Computed values

When Pt3 Zr5 (P6₃/mcm, #193) is calculated with r2SCAN, the hydrogen adsorption energy calculated with the r²SCAN functional is -1.32 eV.